Calculated properties

ωB97X-D3(BJ) gives gaseous SnH2(CF3)⁺ (singlet, cation of: dihydrido(trifluoromethyl)tin) a Sn-H distance (center to ligand) of 1.682 Å, a Sn-C distance of 2.203 Å, a smallest C-Sn-H angle of 118 degrees, a largest C-Sn-H angle of 120 degrees and a H-Sn-H angle of 122 degrees.